## niobium carbide (NbC) (space group Fm-3m), (110)-oriented surface, 15.8 Å slab, relaxed in the 1×1 cell, cut between atomic planes 1.58 Å apart, with Nb and C outermost on both sides
r²SCAN results
remark: may depend on the slab's thickness; r2SCAN probably overstates the clean faces' magnetism
work function φ: 3.75 eV
measured: NbC (Fm-3m): work function = 3.8 eV

## gaseous SiMe2Et⁻, singlet, anion of: ethyldimethylsilicon
ωB97X-D3(BJ) results
zero-point vibrational energy (ZPVE): 3.731 eV